r²SCAN with HSE06 band edges gives Mo replacing vanadium (Mo_V) in scheelite-type LuVO₄ (remark: further charges may be stable; Its formation energy is below zero at every Fermi level, so either the crystal takes up this defect in bulk, or a competing phase that would limit it isn't listed) a (+/0) defect level above the top of the valence band of 3.27 eV and a donor ionization energy (+/0) of 0.90 eV.